## CuAg2SiTe4 (I-42m)
MACE-MPA-0 (machine-learned potential) results
VRH shear modulus G: 12.11 GPa
Hill-averaged Young's modulus: 33.02 GPa
elastic constant C11: 48.40 GPa
elastic constant C12: 33.21 GPa
elastic constant C13: 36.54 GPa
elastic constant C33: 55.95 GPa

## Nb7TaHf (Cm)
rev-vdW-DF2 results
remark: doubtful: it includes the strain energy of another functional's geometry
mixing energy relative to Ta2Nb7 and Hf2Nb7 in the C2/m structure: 5.071 meV per atom

## Ba2SrSc4O9 (R-3m)
rigid-ion Morse (force field) results
bulk modulus B: 129 GPa

## AuCuAg2Sb2 (P-4m2)
PET-MAD-S 1.6 (machine-learned potential) results
cell volume per atom: 20.2 Å3/atom